Compound  System  Theory  Remark  Result
bare Si0.5Ge0.5(100), with buckled dimers (p(2×2))  F atom (bonded to Si of the surface) of reacted WF6 (split into F5W (on Ge and Si) and F (on Si)), coverage 0.82 per nm²  HSE06 ΔSCF on r2SCAN+rVV10 geometries  not checked against measurements; one random arrangement of the alloy; other products may be lower; less sure, as electrons probably drifted into a level that the hole pulls down  F 1s XPS chemical shift referenced to the F atom bonded to W in the free WF6 molecule -3.32 eV
fluorinated monoclinic HfO2(001) surface with 7.6 bridging F atoms per nm²  F atom (bonded to C, and to Hf of the surface) of intact adsorbed CF4, 0.95 nm⁻² coverage  r2SCAN ΔSCF on r2SCAN+rVV10 geometries  not checked against measurements; one of several forms of this termination; the surface is metastable, as it has a lower form  F 1s XPS chemical shift referenced to the F atom bonded to C in the free CF4 molecule -0.52 eV; F 1s BE shift, initial-state part (reference: F bonded to C in gas-phase CF4) 1.12 eV; F 1s BE shift due to final-state effects, referenced to F bound to C in CF4 vapor -1.64 eV
bare monoclinic ZrO2(-111)  F atom (in C4F4; bonded to C, and to Zr of the surface) of reacted hexafluorobutadiene (split into C4F4 (on O and Zr) and 2 × F (on Zr)), coverage 0.75 per nm²  PBEsol ΔSCF on r2SCAN+rVV10 geometries  not checked against measurements; other products may be lower  F 1s BE shift from gas-phase C4F6 F bonded to C with a 1.31 Å F–C bond -3.20 eV
amorphous SiO2 after drying, with 1.4 free OH/nm² and exposed, strained Si centers  F atom (bonded to Si of the surface; one of 2 alike) of reacted ClF3 (split into ClFO (with O from the slab, with no bond to the surface) and 2 × F (on Si)), 0.69 nm⁻² coverage  HSE06 ΔSCF on r2SCAN+rVV10 geometries  not checked against measurements; one small patch, and a learned potential made the glass; the surface is metastable, as it has a lower form; other products may be lower  core-level F 1s binding-energy shift relative to F bonded to Cl in gaseous ClF3, a mean over 3 such atoms -0.68 eV
clean anatase TiO2(101)  F atom (bonded to Xe) of intact adsorbed XeF2, 0.86 nm⁻² coverage  PBEsol ΔSCF on r2SCAN+rVV10 geometries  not checked against measurements; at best metastable, as a reacted form is lower; less sure, as electrons probably drifted into a level that the hole pulls down  F 1s XPS chemical shift referenced to the F atom bonded to Xe in the free XeF2 molecule -0.61 eV
AlN(0001) with 0.75 ML NH2 and 0.25 ML NH3 together capping every top Al atom  F atom (in C5HF6O2, which has no bond to the surface; bonded to C; one of 6 alike) of reacted hexafluoroacetylacetone (enol) (split into C5HF6O2 (with no bond to the surface) and H (on N)), 1.00 nm⁻² coverage  HSE06 ΔSCF on r2SCAN+rVV10 geometries  not checked against measurements; the slab has an unscreened polarization field; other products may be lower  F 1s binding energy shift with respect to F bonded to C in Hhfac vapor, average of 6 like atoms -2.65 eV
bixbyite In2O3 exposing an adsorbate-free (111) plane  F atom (in F5Mo; bonded to Mo, and to In of the surface; F-Mo 2.07 Å, F-surface In 2.17 Å) of reacted MoF6 (split into F5MoO (with O from the slab, on In) and F (on In)), 0.56 nm⁻² coverage  HSE06 ΔSCF on r2SCAN+rVV10 geometries  not checked against measurements; other products may be lower  F 1s XPS chemical shift referenced to the F atom bonded to Mo in the free MoF6 molecule -3.06 eV
adsorbate-free Ru(0001)  F atom (bonded to Ti, and to Ru of the surface; F-Ti 1.91 Å, F-surface Ru 2.13 Å) of intact adsorbed TiF4, 0.99 nm⁻² coverage  RPBE ΔSCF on r2SCAN+rVV10 geometries  not checked against measurements  ΔBE(F 1s) vs. F bonded to Ti in TiF4(g) (adsorbate-free surface work function Φ added) -3.70 eV